DFT results

Compound	Space group	Theory	Result	experiment
ilmenite-type LiNbO3	-	DFT (r2SCAN)	Voigt–Reuss–Hill shear modulus 40.81 GPa; polycrystalline Young's modulus (Hill) 106.4 GPa; c11 225.4 GPa; c12 109.5 GPa; c13 19.30 GPa; c33 132.3 GPa	LiNbO3 (R3c): shear modulus = 68 GPa, Young's modulus = 170 GPa
Mg2SnGeN4	Pc	PET-OMat-S (machine-learned potential)	Voigt–Reuss–Hill shear modulus 72.53 GPa; polycrystalline Young's modulus (Hill) 183.1 GPa; highest phonon frequency at q = 0 for the cell used in the calculation 689.0 cm^-1; Voigt-Reuss-Hill Poisson ratio ν_VRH 0.262; polycrystalline longitudinal sound velocity 6.951 km/s; transverse wave speed c_T in a polycrystalline solid 3.948 km/s	-
rhombohedral C1 Ge1 Pb1 Si1	R3m	PET-OMat-S (machine-learned potential)	Voigt–Reuss–Hill shear modulus 36.86 GPa; polycrystalline Young's modulus (Hill) 94.22 GPa; c11 140.7 GPa; c12 46.73 GPa; c13 28.50 GPa; c33 148.3 GPa	-
rhombohedral Al1 B4 N5	R3m	PET-OMat-S (machine-learned potential)	Voigt–Reuss–Hill shear modulus 251.5 GPa; polycrystalline Young's modulus (Hill) 592.2 GPa; c11 663.7 GPa; c12 141.4 GPa; c13 71.33 GPa; c33 863.5 GPa	-
InBiSc2Te6	Pm	PET-MAD-S 1.6+D3(BJ) (machine-learned potential)	Voigt–Reuss–Hill shear modulus 18.84 GPa; polycrystalline Young's modulus (Hill) 47.71 GPa; highest phonon frequency at q = 0 for the cell used in the calculation 232.1 cm^-1; Voigt-Reuss-Hill Poisson ratio ν_VRH 0.266	-
Au4O3S3	C2	DFT (LDA)	Voigt–Reuss–Hill shear modulus 28.44 GPa; polycrystalline Young's modulus (Hill) 76.43 GPa; Voigt-Reuss-Hill Poisson ratio ν_VRH 0.344; polycrystalline longitudinal sound velocity 3.541 km/s; transverse wave speed c_T in a polycrystalline solid 1.727 km/s	-
orthorhombic Cr1 Fe1 Te2	Imm2	PET-OMat-S (machine-learned potential)	Voigt–Reuss–Hill shear modulus 29.49 GPa; polycrystalline Young's modulus (Hill) 71.32 GPa; Voigt-Reuss-Hill Poisson ratio ν_VRH 0.209; polycrystalline longitudinal sound velocity 3.340 km/s; transverse wave speed c_T in a polycrystalline solid 2.026 km/s; Debye temperature from elastic constants 241.7 K	-
triclinic Cu1 Li2 Mo2 O8	P-1	PET-OMat-S (machine-learned potential)	Voigt–Reuss–Hill shear modulus 41.55 GPa; polycrystalline Young's modulus (Hill) 103.9 GPa; highest phonon frequency at q = 0 for the cell used in the calculation 800.6 cm^-1; Voigt-Reuss-Hill Poisson ratio ν_VRH 0.250; polycrystalline longitudinal sound velocity 5.239 km/s; transverse wave speed c_T in a polycrystalline solid 3.025 km/s	-
rhombohedral Ga1 Mg1 O4 Sc1	R3m	DFT-PBE	Voigt–Reuss–Hill shear modulus 67.35 GPa; polycrystalline Young's modulus (Hill) 176.6 GPa; c11 250.3 GPa; c12 124.5 GPa; c13 107.7 GPa	-
trigonal Cd1 Hg1 Te3 Zn1	P3m1	DFT-PBEsol	Voigt–Reuss–Hill shear modulus 16.28 GPa; polycrystalline Young's modulus (Hill) 43.52 GPa; c11 68.73 GPa; c12 33.11 GPa; c13 29.54 GPa; c33 76.72 GPa	-
monoclinic Ge7 Si6 Sn1	C2	GFN1-xTB (tight binding)	Voigt–Reuss–Hill shear modulus 37.12 GPa; polycrystalline Young's modulus (Hill) 95.78 GPa	-
monoclinic Lu1 O3 Y1	P2/m	SevenNet-l3i5 (machine-learned potential)	Voigt–Reuss–Hill shear modulus 39.98 GPa; polycrystalline Young's modulus (Hill) 109.9 GPa; highest phonon frequency at q = 0 for the cell used in the calculation 588.1 cm^-1; Voigt-Reuss-Hill Poisson ratio ν_VRH 0.374; polycrystalline longitudinal sound velocity 5.058 km/s; transverse wave speed c_T in a polycrystalline solid 2.269 km/s	-